DFT results

At the transition-state theory on RPBE//r2SCAN+rVV10 level, the etch step (*O)ZrF3 + HF(g) → *OH + ZrF4(g) (HF breaking the last Zr-O back bond; once the site has reacted with 2 HF; Zr in place of the reacting Si atom; the site also has a dative bond to *OH) on α-cristobalite SiO2(101) with 4.9 single silanols per nm² (1.63 nm² cell) (remark: r2SCAN+rVV10 missed its lab check on barriers; the saddle may be that of another motion) shows a log10(r/s⁻¹) for barrier crossing per vacant site from the gas at 1 Torr and 25 °C of -8.9, a log10(r/s⁻¹) for barrier crossing per vacant site from the gas at 1 Torr and 250 °C of -4.2, a log10(r/s⁻¹) for barrier crossing per vacant site from the gas at 1 Torr and 600 °C of -1.7, a log₁₀[k(25 °C)/s⁻¹] for reaction from the adsorbed complex of -3.4, a log₁₀[k(250 °C)/s⁻¹] for reaction from the adsorbed complex of 3.1 and a log₁₀[k(600 °C)/s⁻¹] for reaction from the adsorbed complex of 6.5.
At the transition-state theory on RPBE//r2SCAN+rVV10 level, the etch step SF4(g) → F (on 1 Ge) + SF3 (on 1 Ge) (SF4 breaking its S-F bond) on bare Ge(111), with adatoms and rest atoms (2×2) (1.66 nm² cell) (remark: not checked against measurements) shows a log10(r/s⁻¹) for barrier crossing per vacant site from the gas at 1 Torr and 25 °C of -3.0, a log10(r/s⁻¹) for barrier crossing per vacant site from the gas at 1 Torr and 250 °C of -1.2 and a log10(r/s⁻¹) for barrier crossing per vacant site from the gas at 1 Torr and 600 °C of 0.0.
At the transition-state theory on r2SCAN+rVV10 level, the etch step (*Si)(*SiH)2Si(NH2) + HCl(g) → (*Si)(*SiH)SiCl(NH2) + *SiH2 (HCl breaking the Si-Si chain bond) on H/Si(110) at a coverage of one H on every top-layer Si atom (1.25 nm² cell) (remark: this method missed its lab check on barriers) shows a log10(r/s⁻¹) for barrier crossing per vacant site from the gas at 1 Torr and 25 °C of -18.3, a log10(r/s⁻¹) for barrier crossing per vacant site from the gas at 1 Torr and 250 °C of -9.3, a log10(r/s⁻¹) for barrier crossing per vacant site from the gas at 1 Torr and 600 °C of -4.4, a log₁₀[k(25 °C)/s⁻¹] for reaction from the adsorbed complex of -14.6, a log₁₀[k(250 °C)/s⁻¹] for reaction from the adsorbed complex of -2.8 and a log₁₀[k(600 °C)/s⁻¹] for reaction from the adsorbed complex of 3.5.